Calculated properties

compound; system; functional; remark; binding energy of the reactant to the surface (negative if bound) [eV]; E(separated products) − E(separated reactants) [eV]; relative energy of the adsorbed product state before desorption (separated reactants = 0) [eV]; gaseous product desorption energy [eV]
SiO2 (amorphous, OH coverage 4.1 nm⁻²); "reaction O-Si(NCO)3* + H2O → O-Si(NCO)2(OH)* + HNCO (co-reactant's ligand exchange; following O-H* + Si(NCO)4 → O-Si(NCO)3* + HNCO; the grafted Si is bonded to one O of the surface), lateral cell size 1.45 nm²"; r²SCAN+rVV10; "not checked against measurements; one patch of a glass that a learned potential made"; -0.58; -0.22; -0.94; 0.71